Compound & Case & Functional & Remark & Mean ΔE_B(Mo 3d) (initial state, relative to the electrode-interior mean) [eV] & Lowest Mo 3d binding energy shift without final-state screening, with zero at the mean line in the electrode interior [eV] & Maximum initial-state Mo 3d core-level shift relative to the mean line inside the electrode [eV] \\
\hline
Mo(110)/amorphous SiO2/Mo(110) with an excess of 1.8 O atoms nm⁻² & model's 3 Mo atoms bonded to ten Mo in the electrode in a stack & PBEsol on r2SCAN geometries & atoms' shifts narrowly missed their lab check; one small model of the interface; the stack has a lower, rebuilt form & -0.14 & -0.18 & -0.12 \\
Al2O3 (amorphous) between the (110) faces of two molybdenum electrodes & model's 3 Mo atoms bonded to eight Mo, one Al and one O in the electrode in a stack & PBEsol on r2SCAN geometries & atoms' shifts narrowly missed their lab check; one small model of the interface; the stack has a lower, rebuilt form & 0.00 & -0.06 & 0.08 \\
monoclinic HfO2(010) between Mo(110) electrodes with 5.6 more O per nm² & model's 5 Mo atoms bonded to ten Mo and one O in the electrode in a stack & PBEsol on r2SCAN geometries & atoms' shifts narrowly missed their lab check; one small model of the interface & 0.04 & -0.05 & 0.18 \\